Compound & System & Method & Result \\
\hline
gaseous Zr(SH)2 & name: bis(sulfanyl)zirconium & ωB97M-V//ωB97X-D3(BJ) & Zr-centred 5s character of the orbital holding the additional electron in the structurally relaxed anion 52 %; Zr-centred 4d character of the orbital holding the additional electron in the structurally relaxed anion 38 %; H-centred 1s character of the orbital holding the additional electron in the structurally relaxed anion 4 %; excess-electron orbital RMS radius (optimised anion) 2.3 Å \\
gaseous ZrEtCl & name: chloro(ethyl)zirconium & ωB97M-V//ωB97X-D3(BJ) & Zr-centred 5s character of the orbital holding the additional electron in the structurally relaxed anion 59 %; Zr-centred 4d character of the orbital holding the additional electron in the structurally relaxed anion 32 %; proportion of the additional electron's orbital in the relaxed negative ion not described by the free atoms' occupied shells 7 %; excess-electron orbital RMS radius (optimised anion) 2.4 Å \\